First-principles data

scalar-relativistic r²SCAN predicts that an isolated neutral O–Te atom pair (lowest electronic state found, positive if the Te end is positive) has a dipole moment (1.1 Å apart) of -0.70 D, a dipole moment (1.2 Å apart) of 0.06 D, a dipole moment (1.3 Å apart) of 0.69 D, a dipole moment (1.4 Å apart) of 1.25 D, a dipole moment (1.5 Å apart) of 1.73 D and a dipole moment (1.6 Å apart) of 2.13 D.
r2SCAN predicts that a Ga atom (bonded to 5 O; 3.81 Å from the defect) at an O vacancy holding one H (charge +1; as H on metal; the missing O was bonded to 2 In and 2 Zn; nearest metals In at 2.0 Å, Zn at 2.2 Å, In at 2.2 Å, Zn at 2.3 Å and Ga at 3.4 Å) in InGaZnO$_{4}$ (amorphous, low density, 5.24 g/cm³) (remark: such values missed their lab check; a learned potential made the glass) has a quadrupole coupling C_Q of ⁷¹Ga of -15.7 MHz and a field-gradient asymmetry η of 0.69.
HSE06 on r²SCAN geometries gives a Zn atom (neighbours O at 1.91, 1.94, 1.98 and 2.00 Å; nearest metal Zn at 2.92 Å; 4.99 Å from the defect) at an O vacancy (charge +1; the missing O was bonded to 2 Ga and 1 Zn; nearest metals Ga at 1.8 Å, Zn at 2.2 Å, Ga at 2.9 Å, Zn at 2.9 Å and Ga at 3.2 Å) in amorphous Ga-Zn oxide (Ga:Zn = 1:1) (remark: not checked against measurements; a learned potential made the glass; the isotropic part lacks core polarization; this form is never the stable one in HSE06) an isotropic ⁶⁷Zn hyperfine coupling of 12.6 MHz, a principal ⁶⁷Zn hyperfine value (smallest in size) of 11.5 MHz, a principal ⁶⁷Zn hyperfine value (middle in size) of 11.8 MHz and a principal ⁶⁷Zn hyperfine value (largest in size) of 14.4 MHz.
r²SCAN+rVV10 gives rs-GaN with 4.17 cation% Lu (stress-free, one quasi-random Ga46Lu2N48 cell) a volume per cation site of 19.03 Å³.